Calculated properties

monoclinic Cu₂MnHfS₄ (space group Pc); r2SCAN+rVV10; E_form -1.03 eV atom⁻¹
monoclinic LiAgAl₂Te₄ (space group Pc); r2SCAN+rVV10; E_form -0.61 eV atom⁻¹
triclinic Au₂SbO₃ (space group P1̄); r2SCAN+rVV10; E_form -0.77 eV atom⁻¹
BaMnSbSe4 (space group P21/c); r2SCAN meta-GGA; E_form -1.01 eV atom⁻¹
monoclinic PtTiSF₆ (space group C2); r2SCAN+U+rVV10; E_form -2.52 eV atom⁻¹
Ca3Sc (space group P312), no spin; r2SCAN meta-GGA; E_form 0.05 eV atom⁻¹
orthorhombic VCu₂Bi (space group Pmm2); r2SCAN+rVV10; E_form 0.02 eV atom⁻¹
monoclinic RuAl₂Sn₄ (space group C2); r2SCAN meta-GGA; E_form -0.25 eV atom⁻¹